Relaxed structures from a DFT study of interstitial Cu at the Sb core of the 90° Shockley partial in GaSb (F-43m)

They can include metastable forms and reference structures, such as a clean host or a free molecule. Learned potentials proposed many of the starting structures, and made any amorphous part.

The defect in the dipole's cell (CuGa288Sb288, net moment 1 μB), relaxed in r2SCAN:
577
Lattice="21.2393 -21.3152 0.0118 23.7565 21.3152 -0.032 0 0 17.3492" pbc="T T T"
Sb 22.125 -18.211 0.022
Ga 24.599 -17.314 0.017
Sb 24.49 -14.659 0.011
Sb 16.983 -14.64 0.014
Ga 19.492 -13.751 0.018
Ga 26.955 -13.728 0.003
Sb 11.884 -11.096 0.019
Sb 19.448 -11.088 0.012
Sb 26.913 -11.089 -0.001
Ga 21.957 -10.208 0.007
Sb 21.982 -7.548 0.007
Ga 24.489 -6.66 0
Ga 31.895 -6.74 0.008
Ga 9.305 -6.62 0.018
Ga 16.984 -6.645 0.001
Sb 31.918 -4.102 -0.006
Sb 39.191 -4.069 0.004
Sb 9.216 -3.957 0.022
Sb 24.6 -3.999 -0.002
Ga 4.153 -3.104 0.023
Ga 19.652 -3.107 -0.001
Sb 20.004 -0.459 -0.001
Sb 41.35 -0.463 -0.006
Ga 1.245 0.446 0.049
Ga 38.838 0.396 0.009
Sb 22.842 3.105 -0.01
Sb 38.364 3.052 -0.001
Sb 15.516 3.236 -0.002
Ga 40.856 4.014 -0.002
Ga 17.992 4.059 -0.001
Sb 33.097 6.611 0.004
Sb 18.064 6.691 0.003
Sb 25.494 6.669 -0.008
Ga 35.638 7.524 -0.011
Ga 20.547 7.57 -0.006
Ga 28.015 7.552 -0.01
Sb 20.573 10.216 0.001
Sb 28.06 10.214 -0.005
Ga 15.607 11.055 0.02
Ga 23.059 11.112 -0.009
Ga 30.577 11.1 0.004
Sb 23.024 13.766 -0.006
Sb 30.557 13.769 -0.004
Ga 18.044 14.604 -0.005
Ga 25.515 14.658 -0.009
Sb 25.415 17.314 -0.011
Ga 20.395 18.192 -0.003
Ga 34.392 -3.276 0.132
Sb 3.785 -0.449 0.107
Ga 8.606 0.427 0.081
Sb 15.579 13.691 0.059
Ga 14.946 0.677 0.342
Sb 34.929 -0.719 0.523
Ga 12.659 0.664 1.342
Sb 13.228 -3.86 2.005
Sb 11.879 3.155 2.025
Sb 30.629 -11.099 2.141
Ga 13.176 -6.549 2.096
Ga 15.857 -3.045 2.142
Sb 37.533 -0.554 2.096
Sb 31.05 -0.524 2.124
Ga 26.262 0.456 2.091
Sb 26.608 3.104 2.14
Ga 29.166 3.975 2.13
Ga 7.035 4.052 2.124
Ga 14.288 4.149 2.132
Ga 9.42 7.59 2.096
Sb 18.396 -18.2 2.189
Ga 20.883 -17.298 2.19
Sb 20.758 -14.644 2.182
Sb 28.194 -14.624 2.154
Ga 15.684 -13.78 2.185
Ga 23.25 -13.759 2.177
Sb 15.662 -11.096 2.174
Sb 23.202 -11.104 2.173
Ga 33.128 -10.282 2.158
Ga 10.627 -10.162 2.191
Ga 18.186 -10.202 2.183
Ga 25.69 -10.209 2.172
Sb 33.115 -7.655 2.161
Sb 25.708 -7.558 2.169
Sb 10.636 -7.465 2.182
Sb 18.214 -7.53 2.188
Ga 20.741 -6.656 2.178
Ga 28.2 -6.684 2.158
Sb 5.46 -3.968 2.201
Sb 20.86 -3.994 2.183
Sb 28.281 -4.028 2.159
Ga 30.777 -3.186 2.167
Ga 38.009 -3.152 2.18
Ga 23.386 -3.095 2.166
Ga 7.967 -3.021 2.235
Sb 16.41 -0.43 2.242
Sb 23.714 -0.445 2.15
Ga 18.899 0.448 2.199
Ga 42.527 0.461 2.165
Sb 4.6 3.098 2.175
Sb 19.143 3.104 2.169
Sb 34.351 3.071 2.159
Ga 37.025 3.891 2.17
Ga 21.637 4.005 2.164
Sb 29.286 6.646 2.153
Sb 36.913 6.588 2.152
Sb 21.759 6.66 2.163
Sb 14.352 6.759 2.166
Ga 31.829 7.513 2.178
Ga 16.845 7.568 2.171
Ga 24.255 7.566 2.161
Sb 16.853 10.201 2.184
Sb 24.302 10.224 2.163
Sb 31.868 10.207 2.172
Ga 19.328 11.097 2.168
Ga 26.806 11.119 2.161
Sb 19.289 13.743 2.168
Sb 26.788 13.78 2.163
Ga 21.764 14.642 2.163
Ga 29.296 14.683 2.168
Sb 21.655 17.291 2.157
Ga 24.124 18.195 2.154
Sb 23.789 20.853 2.168
Ga 35.585 -6.786 2.262
Sb 35.577 -4.151 2.306
Ga 5.095 0.456 2.258
Sb 7.684 -0.358 2.419
Ga 33.511 0.401 2.391
Sb 12.669 -0.38 3.872
Ga 12.08 -2.975 4.228
Ga 38.806 0.442 4.226
Ga 10.675 4.107 4.223
Sb 10.659 6.736 4.249
Sb 24.487 -14.658 4.347
Sb 16.989 -14.645 4.35
Ga 26.964 -13.769 4.337
Sb 19.454 -11.097 4.345
Sb 26.91 -11.122 4.335
Ga 29.392 -10.252 4.317
Ga 14.403 -10.154 4.333
Ga 21.961 -10.215 4.342
Sb 21.988 -7.556 4.34
Sb 29.382 -7.619 4.327
Sb 14.412 -7.462 4.305
Ga 31.882 -6.843 4.329
Ga 24.488 -6.66 4.336
Sb 31.871 -4.221 4.325
Sb 39.221 -4.052 4.347
Sb 24.599 -4.003 4.331
Ga 19.616 -3.084 4.348
Ga 27.102 -3.114 4.327
Sb 27.363 -0.457 4.304
Sb 41.345 -0.462 4.329
Ga 29.855 0.431 4.251
Ga 1.259 0.456 4.342
Sb 15.435 3.101 4.275
Sb 22.857 3.106 4.33
Sb 30.385 3.06 4.326
Sb 38.365 3.082 4.335
Sb 8.209 3.226 4.327
Ga 17.919 3.987 4.331
Ga 25.379 4.011 4.317
Ga 32.957 4.014 4.29
Ga 40.87 4.012 4.321
Sb 18.034 6.641 4.336
Sb 25.508 6.674 4.322
Ga 20.52 7.538 4.33
Ga 35.675 7.519 4.335
Ga 13.13 7.603 4.333
Ga 28.029 7.568 4.318
Sb 13.121 10.226 4.336
Sb 20.558 10.19 4.33
Sb 28.085 10.239 4.324
Ga 23.044 11.097 4.332
Ga 30.608 11.146 4.333
Sb 23.011 13.751 4.332
Sb 30.621 13.834 4.329
Ga 18.057 14.618 4.343
Ga 25.501 14.644 4.329
Sb 25.39 17.298 4.326
Ga 20.427 18.198 4.331
Sb 22.134 -18.206 4.36
Ga 24.609 -17.307 4.357
Ga 19.497 -13.756 4.35
Sb 11.888 -11.099 4.356
Ga 16.959 -6.606 4.355
Ga 9.389 -6.499 4.359
Sb 17.044 -3.934 4.364
Sb 9.415 -3.79 4.363
Ga 4.118 -3.117 4.356
Sb 3.768 -0.458 4.359
Sb 19.979 -0.438 4.421
Ga 15.153 0.429 4.391
Ga 22.525 0.456 4.356
Cu 33.894 1.741 4.402
Sb 33.108 6.657 4.397
Ga 15.618 11.049 4.359
Sb 15.604 13.679 4.391
Ga 34.299 -3.313 4.47
Ga 8.796 0.66 4.694
Sb 33.787 -0.712 5.182
Ga 11.076 0.651 5.696
Sb 31.112 -0.667 6.295
Sb 37.745 -0.497 6.444
Sb 11.822 3.14 6.371
Ga 9.432 7.575 6.438
Sb 18.381 -18.205 6.533
Ga 20.873 -17.306 6.531
Sb 20.751 -14.65 6.524
Sb 28.193 -14.614 6.522
Ga 23.246 -13.767 6.519
Ga 15.718 -13.744 6.516
Sb 15.679 -11.074 6.498
Sb 23.194 -11.111 6.514
Sb 30.635 -11.102 6.483
Ga 10.626 -10.166 6.525
Ga 18.2 -10.197 6.511
Ga 25.683 -10.222 6.502
Ga 33.121 -10.247 6.516
Sb 25.695 -7.573 6.506
Sb 33.114 -7.619 6.523
Sb 10.635 -7.471 6.525
Sb 18.229 -7.535 6.505
Ga 20.752 -6.658 6.507
Ga 28.188 -6.715 6.499
Ga 13.171 -6.552 6.495
Sb 28.245 -4.072 6.502
Sb 5.432 -4.003 6.515
Sb 20.871 -4.001 6.501
Sb 13.216 -3.862 6.484
Ga 30.733 -3.274 6.483
Ga 37.991 -3.158 6.509
Ga 7.926 -3.05 6.511
Ga 23.396 -3.102 6.501
Sb 23.734 -0.453 6.512
Ga 26.236 0.478 6.491
Ga 42.576 0.462 6.481
Sb 4.6 3.112 6.517
Sb 19.119 3.094 6.504
Sb 26.602 3.121 6.493
Ga 14.305 4.006 6.46
Ga 21.627 3.992 6.495
Ga 29.149 4.011 6.489
Ga 37.088 3.983 6.512
Ga 7.045 4.066 6.523
Sb 14.332 6.655 6.48
Sb 21.752 6.653 6.498
Sb 29.271 6.672 6.496
Sb 36.963 6.651 6.51
Ga 16.815 7.532 6.504
Ga 24.254 7.551 6.493
Ga 31.803 7.551 6.55
Sb 16.843 10.174 6.522
Sb 24.298 10.209 6.497
Sb 31.859 10.23 6.51
Ga 19.325 11.067 6.499
Ga 26.802 11.099 6.496
Sb 19.3 13.713 6.496
Sb 26.775 13.759 6.495
Ga 21.768 14.641 6.503
Ga 29.28 14.654 6.492
Sb 21.669 17.295 6.501
Ga 24.14 18.204 6.502
Sb 23.862 20.869 6.507
Ga 35.597 -6.778 6.562
Sb 35.577 -4.139 6.614
Ga 15.808 -3.004 6.556
Sb 7.342 -0.435 6.616
Ga 4.863 0.45 6.567
Ga 18.668 0.453 6.582
Sb 34.579 2.991 6.629
Sb 16.067 -0.345 6.739
Ga 35.327 0.429 7.028
Sb 11.075 -0.412 8.204
Sb 14.444 -7.517 8.641
Ga 11.712 -3.004 8.554
Sb 27.511 -0.459 8.597
Ga 30.082 0.444 8.556
Ga 38.922 0.418 8.599
Sb 30.442 3.082 8.623
Ga 10.688 4.086 8.558
Sb 10.65 6.713 8.606
Ga 13.133 7.556 8.644
Sb 22.132 -18.208 8.703
Ga 24.605 -17.309 8.696
Sb 24.496 -14.653 8.688
Sb 16.982 -14.64 8.693
Ga 19.492 -13.751 8.693
Ga 26.961 -13.72 8.679
Sb 11.882 -11.099 8.696
Sb 19.447 -11.089 8.687
Sb 26.924 -11.078 8.674
Ga 14.408 -10.195 8.67
Ga 21.956 -10.208 8.682
Ga 29.415 -10.211 8.652
Sb 29.428 -7.566 8.667
Sb 21.982 -7.548 8.682
Ga 24.488 -6.659 8.676
Ga 31.92 -6.706 8.686
Ga 9.304 -6.619 8.694
Ga 16.982 -6.646 8.677
Sb 31.971 -4.055 8.685
Sb 39.217 -4.102 8.659
Sb 9.215 -3.956 8.697
Sb 17.1 -3.985 8.669
Sb 24.6 -3.998 8.675
Ga 4.155 -3.105 8.702
Ga 19.649 -3.107 8.674
Ga 27.108 -3.103 8.666
Sb 20.002 -0.459 8.675
Sb 41.413 -0.466 8.658
Ga 1.271 0.452 8.746
Ga 22.513 0.459 8.658
Sb 8.272 3.106 8.661
Sb 22.846 3.106 8.668
Sb 38.364 3.052 8.688
Sb 15.516 3.235 8.672
Ga 33.038 3.89 8.703
Ga 25.369 4.014 8.666
Ga 40.86 4.015 8.677
Ga 17.991 4.06 8.672
Sb 33.102 6.588 8.678
Sb 18.064 6.693 8.674
Sb 25.493 6.67 8.668
Ga 35.633 7.521 8.669
Ga 20.547 7.571 8.669
Ga 28.014 7.55 8.673
Sb 13.126 10.184 8.652
Sb 20.572 10.217 8.674
Sb 28.06 10.213 8.67
Ga 15.608 11.054 8.688
Ga 23.059 11.11 8.668
Ga 30.577 11.101 8.683
Sb 15.584 13.691 8.724
Sb 23.025 13.763 8.671
Sb 30.556 13.769 8.671
Ga 18.059 14.576 8.661
Ga 25.517 14.655 8.669
Sb 25.417 17.311 8.669
Ga 20.414 18.183 8.669
Ga 34.477 -3.275 8.849
Sb 3.802 -0.449 8.796
Ga 8.604 0.427 8.757
Ga 14.946 0.676 9.016
Sb 35.031 -0.717 9.423
Ga 12.659 0.663 10.015
Sb 13.228 -3.86 10.679
Sb 37.654 -0.667 10.653
Sb 11.879 3.154 10.698
Sb 28.194 -14.625 10.829
Sb 15.653 -11.107 10.849
Sb 23.204 -11.102 10.847
Sb 30.628 -11.102 10.817
Ga 33.127 -10.291 10.83
Ga 25.692 -10.206 10.846
Sb 33.115 -7.666 10.835
Sb 25.713 -7.554 10.842
Ga 28.207 -6.676 10.832
Ga 13.175 -6.549 10.771
Sb 28.297 -4.019 10.831
Ga 23.382 -3.095 10.84
Ga 15.856 -3.045 10.817
Sb 31.087 -0.5 10.783
Sb 23.712 -0.444 10.827
Ga 26.258 0.459 10.772
Ga 42.526 0.467 10.849
Sb 19.143 3.105 10.843
Sb 26.625 3.105 10.82
Ga 36.942 3.856 10.837
Ga 21.637 4.006 10.839
Ga 29.194 3.97 10.83
Ga 7.037 4.052 10.8
Ga 14.288 4.148 10.805
Sb 29.291 6.643 10.83
Sb 36.889 6.566 10.831
Sb 21.758 6.661 10.839
Sb 14.352 6.757 10.839
Ga 9.42 7.587 10.77
Ga 16.845 7.567 10.843
Ga 24.256 7.565 10.838
Sb 24.301 10.223 10.84
Sb 31.869 10.197 10.842
Ga 19.329 11.092 10.845
Ga 26.806 11.117 10.838
Sb 19.29 13.737 10.849
Sb 26.788 13.778 10.84
Ga 21.765 14.638 10.841
Ga 29.296 14.682 10.845
Sb 21.656 17.289 10.839
Ga 24.125 18.194 10.834
Sb 18.396 -18.196 10.869
Ga 20.886 -17.295 10.869
Sb 20.758 -14.643 10.858
Ga 15.663 -13.796 10.859
Ga 23.251 -13.758 10.852
Ga 10.623 -10.162 10.867
Ga 18.178 -10.209 10.858
Sb 10.636 -7.465 10.856
Sb 18.21 -7.536 10.863
Ga 35.594 -6.833 10.942
Ga 20.737 -6.659 10.852
Sb 5.462 -3.97 10.878
Sb 20.857 -3.995 10.857
Ga 38.021 -3.285 10.855
Ga 30.792 -3.159 10.852
Ga 7.968 -3.022 10.911
Sb 16.41 -0.43 10.918
Ga 18.899 0.45 10.875
Ga 5.104 0.456 10.944
Sb 34.284 3.006 10.92
Sb 4.603 3.097 10.853
Ga 31.838 7.501 10.862
Sb 16.853 10.199 10.854
Sb 23.789 20.852 10.853
Sb 35.575 -4.208 11.031
Sb 7.691 -0.359 11.099
Ga 33.533 0.443 11.245
Sb 12.67 -0.38 12.546
Ga 12.081 -2.975 12.902
Ga 29.875 0.432 12.923
Ga 38.672 0.443 12.942
Sb 15.434 3.102 12.95
Ga 10.676 4.104 12.898
Sb 10.658 6.732 12.923
Sb 22.135 -18.207 13.036
Ga 24.61 -17.308 13.032
Sb 16.975 -14.653 13.023
Sb 24.486 -14.659 13.021
Ga 19.487 -13.763 13.023
Ga 26.963 -13.771 13.012
Sb 11.884 -11.106 13.028
Sb 19.449 -11.102 13.019
Sb 26.907 -11.125 13.009
Ga 29.388 -10.257 12.991
Ga 14.397 -10.158 13.006
Ga 21.957 -10.218 13.015
Sb 21.986 -7.559 13.013
Sb 29.378 -7.625 12.999
Sb 14.411 -7.465 12.979
Ga 31.877 -6.854 13.001
Ga 24.487 -6.66 13.008
Ga 16.957 -6.607 13.029
Ga 9.39 -6.5 13.034
Sb 31.877 -4.238 12.993
Sb 24.6 -4.003 13.001
Sb 17.043 -3.935 13.038
Sb 9.417 -3.791 13.038
Ga 4.118 -3.117 13.033
Ga 19.615 -3.084 13.022
Ga 27.102 -3.109 12.993
Sb 3.763 -0.459 13.038
Sb 27.379 -0.456 12.973
Sb 41.243 -0.466 12.957
Ga 1.252 0.454 13.027
Ga 22.526 0.456 13.033
Sb 22.858 3.106 13.003
Sb 30.429 3.055 13.016
Sb 38.321 3.09 12.997
Sb 8.21 3.224 13.002
Ga 17.918 3.989 13.005
Ga 25.382 4.009 12.99
Ga 40.846 4.002 12.992
Sb 18.032 6.643 13.011
Sb 25.511 6.672 12.998
Ga 20.519 7.539 13.006
Ga 35.631 7.51 13.007
Ga 13.129 7.598 13.007
Ga 28.033 7.564 12.994
Sb 13.12 10.219 13.01
Sb 20.556 10.191 13.01
Sb 28.087 10.236 12.999
Ga 15.621 11.028 13.037
Ga 23.042 11.097 13.009
Ga 30.611 11.142 13.003
Sb 23.009 13.751 13.011
Sb 30.623 13.83 13.002
Ga 18.054 14.597 13.03
Ga 25.5 14.643 13.005
Sb 25.389 17.297 13.004
Ga 20.411 18.196 13.006
Sb 39.216 -4.072 13.059
Sb 19.98 -0.437 13.097
Ga 15.153 0.43 13.066
Ga 33.046 3.91 13.091
Sb 33.09 6.601 13.061
Sb 15.606 13.651 13.078
Ga 34.293 -3.3 13.179
Ga 8.801 0.659 13.372
Sb 33.79 -0.703 13.659
Ga 11.08 0.651 14.374
Sb 31.162 -0.68 14.941
Sb 11.823 3.141 15.047
Ga 30.727 -3.278 15.137
Ga 42.485 0.45 15.145
Ga 14.306 4.007 15.136
Ga 29.151 4.005 15.144
Ga 9.43 7.57 15.112
Sb 18.367 -18.207 15.198
Ga 20.864 -17.311 15.2
Sb 20.744 -14.654 15.196
Sb 28.191 -14.617 15.196
Ga 23.24 -13.771 15.192
Ga 15.713 -13.741 15.19
Sb 15.678 -11.071 15.171
Sb 23.19 -11.115 15.187
Sb 30.631 -11.11 15.157
Ga 33.117 -10.257 15.189
Ga 10.625 -10.167 15.196
Ga 18.2 -10.196 15.185
Ga 25.679 -10.224 15.175
Sb 25.692 -7.575 15.177
Sb 33.106 -7.633 15.196
Sb 10.636 -7.472 15.199
Sb 18.23 -7.534 15.178
Ga 35.591 -6.801 15.243
Ga 20.753 -6.658 15.18
Ga 28.184 -6.716 15.169
Ga 13.171 -6.552 15.169
Sb 28.239 -4.071 15.167
Sb 5.434 -4.005 15.189
Sb 20.873 -4 15.174
Sb 13.217 -3.862 15.158
Ga 37.949 -3.151 15.2
Ga 7.928 -3.051 15.185
Ga 23.398 -3.101 15.172
Ga 15.809 -3.004 15.231
Sb 23.743 -0.453 15.186
Sb 37.65 -0.487 15.167
Ga 4.865 0.449 15.241
Ga 26.249 0.474 15.16
Sb 4.601 3.11 15.191
Sb 19.117 3.095 15.178
Sb 26.603 3.119 15.166
Sb 34.518 3.074 15.248
Ga 21.626 3.992 15.167
Ga 37.049 3.993 15.202
Ga 7.046 4.064 15.198
Sb 14.331 6.656 15.156
Sb 21.752 6.652 15.173
Sb 29.277 6.668 15.171
Sb 36.957 6.659 15.173
Ga 16.816 7.528 15.182
Ga 24.254 7.55 15.166
Ga 31.812 7.551 15.197
Sb 16.843 10.168 15.205
Sb 24.298 10.209 15.172
Sb 31.86 10.229 15.183
Ga 19.322 11.069 15.181
Ga 26.803 11.099 15.168
Sb 19.294 13.715 15.189
Sb 26.776 13.759 15.169
Ga 21.76 14.647 15.178
Ga 29.282 14.651 15.165
Sb 21.657 17.304 15.18
Ga 24.129 18.206 15.174
Sb 23.8 20.867 15.163
Sb 35.556 -4.175 15.298
Sb 7.343 -0.437 15.291
Ga 18.668 0.454 15.256
Sb 16.067 -0.344 15.414
Ga 35.181 0.494 15.532
Sb 11.076 -0.413 16.88
Ga 11.713 -3.005 17.229
Ga 30.111 0.427 17.204
Ga 10.689 4.087 17.234
Ga 14.41 -10.192 17.344
Ga 29.403 -10.227 17.325
Sb 29.406 -7.587 17.339
Sb 14.446 -7.515 17.315
Sb 17.103 -3.984 17.344
Ga 27.109 -3.105 17.335
Sb 27.527 -0.463 17.267
Ga 22.516 0.457 17.329
Sb 8.273 3.105 17.336
Sb 30.432 3.075 17.291
Ga 33.009 3.92 17.308
Ga 25.362 4.014 17.331
Sb 10.65 6.713 17.281
Ga 13.133 7.559 17.321
Sb 13.125 10.186 17.329
